DFT results

| crystal | symmetry | case | theory | remark | result |
|---|---|---|---|---|---|
| Bi2Ni | C2/m, monoclinic | - | PBEsol+DMFT | - | largest lasting moment of a d shell in the paramagnet 0.041 μB; largest instantaneous moment of a d shell 0.960 μB; mass enhancement of the quasiparticles 1.150 |
| AuYSi | P-6m2, hexagonal | - | AM05 | - | formation energy -0.89 eV per atom |
| Ge6SiC | P3m1, trigonal | biaxial ε∥ = -1.5%, (0001) plane | PET-OMAD-S (machine-learned potential) | - | volume 19.1 Å³ per atom |
| ordered Na0.5Li1.5Se | P-4m2, tetragonal | - | PBEsol | - | hole mass (harmonic mean over directions) 0.655 m_e; shear modulus (Hill average) 18.74 GPa; Young's modulus (Hill average) 47.19 GPa; elastic constant C11 60.18 GPa; elastic constant C12 19.41 GPa |
| Sn2La4Ca2AsN | I4/mmm, tetragonal | - | WC | - | formation energy -0.94 eV per atom |
| ZrTiNbN3 | P312 | - | optB86b-vdW | - | density of states within about 0.4 eV of the Fermi level 0.537 states/eV per atom |
| cubic Laves phase Ni2Zr | - | - | HSE06 | - | density of states within about 0.2 eV of the Fermi level 0.566 states/eV per atom |
| YLu3O8 | Cm | - | HSE06 | - | lowest optical phonon at the zone centre (negative if imaginary) 99.95 cm⁻¹ |
| Zn2HgCdMg2Te6 | P2, monoclinic | biaxial ε∥ = -1.2%, (001) plane | HSE06 | - | longest distance from Mg to its first shell of neighbours 2.820 Å; strain normal to the (001) plane 1.110 % |
| Ag3ScY2O6 | C2/m, monoclinic | - | MACE-MPA-0 (machine-learned potential) | without LO-TO splitting | highest zone-center phonon 554 cm⁻¹ |
| PbSe2 | Pa-3, cubic | - | HSE06 | - | lattice constant a 7.238 Å; density 6.396 g/cm³; mean distance to the nearest neighbour 2.602 Å; shortest distance from Se to its first shell of neighbours 2.357 Å; longest distance from Se to its first shell of neighbours 2.357 Å |
| ordered Cd0.25Zn0.75Se0.75Te0.25 | Cm, monoclinic | -1.5% [001] uniaxial strain | HSE06 | - | longest distance from Te to its first shell of neighbours 2.737 Å; mean transverse strain 0.439 % |